First-principles data

Rb2BaPb2Te4 (space group C2/m, #12)
functional: PBEsol
V/N: 40.1 Å^3/atom

Zn2AlPN4 (space group I-4, #82)
functional: LDA+U
calculated minimum direct band gap: 3.691 eV

Au3Cu (space group Pm-3m)
functional: PBEsol
remark: doubtful
N(E) within ~0.2 eV of E_F: 0.319 states/eV per atom

Ca7Bi3O2 (space group I4/mmm), +2.4% biaxial strain in the (001) plane
functional: HSEsol
calculated bandgap: 0.00 eV

Hf8NiCo3 (space group P4/mmm, #123), under biaxial strain of +1.5% in the (001) plane
functional: PET-OMat-S (machine-learned potential)
V/N: 18.0 Å^3/atom

LiGe2P3 (space group Cc, #9)
functional: TASK
calculated bandgap: 1.13 eV

ZrSnSSe3 (space group Cm, #8), under biaxial strain of -0.8% in the (100) plane
functional: HSE06+D3(BJ)
remark: doubtful
calculated minimum direct band gap: 0.757 eV

KBrCl6 (space group C2/m, #12)
functional: LDA
calculated bandgap: 1.69 eV

Ti3Hf3C4 (space group P3m1, #156)
functional: MACE-MPA-0 (machine-learned potential)
remark: without LO-TO splitting
highest Γ-point phonon frequency: 593 cm⁻¹

C12H8AgN5O3 (space group C2, #5), P = 4.5 GPa
functional: rVV10
remark: doubtful
hole effective mass m_h* harmonically averaged over directions: 3.623 m0

cadmium metaniobate (space group C2/m, #12), -3.6% biaxial strain parallel to (001), zero out-of-plane strain
functional: r2SCAN
median energy of optical transitions: 8.060 eV
strain energy: 37.05 meV per atom
average in-plane stress (tensile positive): -12.58 GPa

ZrCo2NiSi5 (space group P3m1)
functional: MACE-MPA-0 (machine-learned potential)
elastic stiffness constant C44: 52.88 GPa
Poisson's ratio (Voigt–Reuss–Hill average): 0.352
longitudinal sound velocity v_l (polycrystalline): 6.641 km s⁻¹
speed of sound (shear waves, polycrystal): 3.172 km s⁻¹
elastic-constant Debye temperature T_D: 438.0 K

Fe6PtPdNi2 (space group P4mm)
functional: WC
magnetic moment per atom: 1.85 μ_B/atom

In6P3AsSb2 (space group P3m1, #156)
functional: PBEsol
ΔH_f: -0.11 eV per atom

Mg8Cu5AuGe2 (space group C2/m)
functional: SevenNet-0 (machine-learned potential)
V/N: 16.8 Å^3/atom

MnCo3Ni12 (space group P4/mmm, #123)
functional: HSE06
calculated bandgap: 0.00 eV